the gas-phase reaction Ti(iPr)Cl3 → TiHCl3 + propene
functional: ωB97M-V//PBE0-D3(BJ)
remark: not checked against measurements
enthalpy change of the reaction at 298 K: 136.3 kJ mol⁻¹
ΔG_r at 298 K and 1 bar: 88 kJ mol⁻¹
ΔG_r at 500 K and 1 bar: 54 kJ mol⁻¹
ΔG_r at 700 K and 1 bar: 20 kJ mol⁻¹

the gas-phase reaction MoOF4 → MoF4 + O
functional: RPBE//PBE0-D3(BJ)
remark: not checked against measurements
molar reaction enthalpy at 298 K: 613.1 kJ mol⁻¹

ligand redistribution YCl3(g) + AlH3(g) → YHCl2(g) + AlH2Cl(g)
functional: ωB97M-V//ωB97X-D3(BJ)
remark: not checked against measurements
ΔH of reaction at 298 K: 65.0 kJ mol⁻¹
ΔG_rxn (100 °C, 1 bar): 54.6 kJ mol⁻¹
ΔG_rxn (200 °C, 1 bar): 51.3 kJ mol⁻¹
ΔG_rxn (300 °C, 1 bar): 47.9 kJ mol⁻¹
ΔG_rxn (400 °C, 1 bar): 44.3 kJ mol⁻¹

the gas-phase reaction Zr(NEt2)4 + H2O → Zr(NEt2)3(OH) + HNEt2
functional: ωB97M-V//PBE0-D3(BJ)
remark: not checked against measurements
enthalpy change of the reaction at 298 K: -67.3 kJ mol⁻¹
ΔG_r at 298 K and 1 bar: -81 kJ mol⁻¹
ΔG_r at 500 K and 1 bar: -92 kJ mol⁻¹
ΔG_r at 700 K and 1 bar: -103 kJ mol⁻¹

gas-phase reaction cyclo[C(CH2CH3)CH2CH2CH2CH2CH] → cyclo[C(CH2)CH2CH2CH2CH2CH] + CH3
functional: CCSD(T)//PBE0-D3(BJ)
molar reaction enthalpy at 298 K: 314.3 kJ mol⁻¹

gas-phase reaction CH3NHCN → CH3 + NHCN
functional: RPBE//PBE0-D3(BJ)
molar reaction enthalpy at 298 K: 269.7 kJ mol⁻¹

gas-phase reaction Al(dmap)Cl2 → Al(CH3N(CH2)CH3)Cl2 + CH3CHO, dmap: 1-dimethylamino-2-propoxide
functional: RPBE//PBE0-D3(BJ)
remark: not checked against measurements
molar reaction enthalpy at 298 K: 193.7 kJ mol⁻¹

gas-phase reaction SiI4 + H2O → SiI3(OH) + HI
functional: r²SCAN-D4//PBE0-D3(BJ)
enthalpy change of the reaction at 298 K: -26.8 kJ mol⁻¹

gas-phase reaction Al(CH3)3 + SiH(NH2)3 → AlH(CH3)2 + Si(CH3)(NH2)3, second reactant: a molecular model of a hydride on nitride; surface modeled: silicon nitride
functional: PBE0-D3(BJ)//ωB97X-D3(BJ)
remark: not checked against measurements; the pair has a much lower bound form, so the molecule may stay on the site instead
ΔH of reaction at 298 K: -4.4 kJ mol⁻¹

gas-phase reaction Al(EtCp)I2 → AlHI2 + cyclo[C(CHCH3)CHCHCHCH]
functional: PBE0-D3(BJ)
remark: not checked against measurements
molar reaction enthalpy at 298 K: 206.4 kJ mol⁻¹
entropy change of the reaction at 298 K and 1 bar: 183 J/(mol K)

gas-phase reaction SiH2(NMe2)2 + HF → SiH2F(NMe2) + HNMe2
functional: CCSD(T)//PBE0-D3(BJ)
remark: not checked against measurements
enthalpy change of the reaction at 298 K: -84.1 kJ mol⁻¹

gas-phase reaction Co(MeCp)(C2H4)2 + NH3 → Co(NH2)(C2H4)2 + MeCpH
functional: ωB97M-V//PBE0-D3(BJ)
remark: not checked against measurements; unsure, as CCSD(T) disagrees
enthalpy change of the reaction at 298 K: 118.7 kJ mol⁻¹
ΔG_r at 298 K and 1 bar: 95 kJ mol⁻¹
ΔG_r at 500 K and 1 bar: 78 kJ mol⁻¹
ΔG_r at 700 K and 1 bar: 62 kJ mol⁻¹

gas-phase reaction B(OMe)3 + H2S → B(OMe)2(SH) + MeOH
functional: CCSD(T)//PBE0-D3(BJ)
remark: not checked against measurements
enthalpy change of the reaction at 298 K: 70.0 kJ mol⁻¹

the gas-phase reaction Co(acac)2 + NH3 → Co(NH2)(acac) + Hacac, acac: acetylacetonato
functional: ωB97M-V//PBE0-D3(BJ)
remark: not checked against measurements
enthalpy change of the reaction at 298 K: 156.1 kJ mol⁻¹
ΔG_r at 298 K and 1 bar: 136 kJ mol⁻¹
ΔG_r at 500 K and 1 bar: 122 kJ mol⁻¹
ΔG_r at 700 K and 1 bar: 107 kJ mol⁻¹

the gas-phase reaction Ir(cod)Cp → IrCp + cod, cod: 1,5-cyclooctadiene
functional: r²SCAN+rVV10//PBE0-D3(BJ)
remark: not checked against measurements
molar reaction enthalpy at 298 K: 501.0 kJ mol⁻¹

the gas-phase reaction WOCl3 → WOCl2 + Cl
functional: optB88-vdW//PBE0-D3(BJ)
remark: a ground state's spin is unsure
molar reaction enthalpy at 298 K: 378.2 kJ mol⁻¹

the gas-phase reaction WCp2H2 + HF → WCpH2F + CpH
functional: ωB97M(2)//PBE0-D3(BJ)
remark: not checked against measurements
enthalpy change of the reaction at 298 K: 151.7 kJ mol⁻¹

the gas-phase ligand exchange Si(CH3)3(N(CH3)2) + BH3 → SiH(CH3)3 + BH2N(CH3)2
functional: PW6B95-D3(BJ)//ωB97X-D3(BJ)
remark: not checked against measurements
ΔH of reaction at 298 K: -118.3 kJ mol⁻¹

gas-phase reaction Hf(NHiPr)(NMe2)3 → HfH(NMe2)3 + HN=CMe2
functional: r²SCAN-D4//PBE0-D3(BJ)
remark: not checked against measurements
enthalpy change of the reaction at 298 K: 174.2 kJ mol⁻¹

the gas-phase reaction Ti(NEtMe)4 + SiH4 → TiH(NEtMe)3 + SiH3(NEtMe)
functional: PBE0-D3(BJ)
remark: not checked against measurements
enthalpy change of the reaction at 298 K: 56.8 kJ mol⁻¹
ΔrS(298 K, 1 bar): 31 J/(mol K)

the gas-phase ligand exchange InF3 + AlCl3 → InClF2 + AlCl2F
functional: PBE0-D3(BJ)//ωB97X-D3(BJ)
remark: not checked against measurements
ΔH of reaction at 298 K: -83.4 kJ mol⁻¹

gas-phase reaction Al(C2H5)2(acac) → AlH(C2H5)(acac) + C2H4, acac: acetylacetonate
functional: r²SCAN+rVV10//PBE0-D3(BJ)
remark: not checked against measurements
molar reaction enthalpy at 298 K: 129.0 kJ mol⁻¹

gas-phase reaction Al(CH3CH(CH3)O)(CH3)2 + Si(OH)(OSiH3)3 → Al(OSi(OSiH3)3)(CH3)2 + CH3CH(CH3)OH, second reactant: a molecular model of a lone silanol; surface modeled: silica
functional: r²SCAN-D4//ωB97X-D3(BJ)
remark: not checked against measurements; the pair has a much lower bound form, so the molecule may stay on the site instead; the new group bends back onto the metal, which a surface may not allow
ΔH of reaction at 298 K: -35.5 kJ mol⁻¹

gas-phase reaction GeH3(tBu) → GeH2 + isobutane
functional: r²SCAN-D4//PBE0-D3(BJ)
remark: not checked against measurements
enthalpy change of the reaction at 298 K: 144.0 kJ mol⁻¹

gas-phase reaction MgI2 + H2O → MgI(OH) + HI
functional: ωB97M(2)//PBE0-D3(BJ)
remark: not checked against measurements
enthalpy change of the reaction at 298 K: 81.6 kJ mol⁻¹

gas-phase reaction Li(dmap) + H2O → Li(OH) + Hdmap, dmap: 1-dimethylamino-2-propoxo
functional: ωB97M-V//PBE0-D3(BJ)
remark: not checked against measurements
enthalpy change of the reaction at 298 K: 42.1 kJ mol⁻¹
ΔG_r at 298 K and 1 bar: 38 kJ mol⁻¹
ΔG_r at 500 K and 1 bar: 36 kJ mol⁻¹
ΔG_r at 700 K and 1 bar: 34 kJ mol⁻¹

gas-phase reaction IrF5 → IrF4 + F
functional: ωB97M-V//PBE0-D3(BJ)
remark: not checked against measurements
molar reaction enthalpy at 298 K: 170.6 kJ mol⁻¹

gas-phase reaction CH3CHCCCH2 → CH2CCCH + CH3
functional: r²SCAN+rVV10//PBE0-D3(BJ)
remark: not checked against measurements
molar reaction enthalpy at 298 K: 322.9 kJ mol⁻¹

gas-phase reaction Zr(OMe)4 → ZrH(OMe)3 + HCHO
functional: PBE0-D3(BJ)
remark: not checked against measurements
enthalpy change of the reaction at 298 K: 259.3 kJ mol⁻¹
ΔrS(298 K, 1 bar): 159 J/(mol K)

the gas-phase reaction SbH2(NHMe) → SbH3 + HN=CH2
functional: ωB97M-V//PBE0-D3(BJ)
remark: not checked against measurements
enthalpy change of the reaction at 298 K: 85.4 kJ mol⁻¹
ΔG_r at 298 K and 1 bar: 43 kJ mol⁻¹
ΔG_r at 500 K and 1 bar: 14 kJ mol⁻¹
ΔG_r at 700 K and 1 bar: -14 kJ mol⁻¹

the gas-phase reaction SnH3(NHMe) → SnH2 + MeNH2
functional: r²SCAN-D4//PBE0-D3(BJ)
remark: not checked against measurements
enthalpy change of the reaction at 298 K: 74.6 kJ mol⁻¹

the gas-phase reaction V(OMe)4 → VH(OMe)3 + HCHO
functional: r²SCAN-D4//PBE0-D3(BJ)
remark: not checked against measurements
enthalpy change of the reaction at 298 K: 240.0 kJ mol⁻¹